Computed values

CsSrInI6 (space group P312); PET-MAD-S 1.6 (machine-learned potential); elastic constant C44: 4.19 GPa; Poisson's ratio (Hill average): 0.371; longitudinal speed of sound in a polycrystal: 1.764 km/s; transverse speed of sound in a polycrystal: 0.799 km/s; elastic Debye temperature: 71.35 K
Hf2Zr2CN3 (space group P3m1); SevenNet-l3i5 (machine-learned potential); elastic constant C44: 102.6 GPa; Poisson's ratio (Hill average): 0.287; longitudinal speed of sound in a polycrystal: 6.410 km/s; transverse speed of sound in a polycrystal: 3.500 km/s; elastic Debye temperature: 503.5 K